When CuMg4O5 in C2/m is calculated with r2SCAN, the elastic constant (C46) is -15.8 GPa.